Computed values

compound	symmetry	system	functional	remark	strain energy E_s [meV per atom]
RuCu₃Al₈	C222	(010) in-plane biaxial strain of -1%	DFT-LDA	doubtful	1.791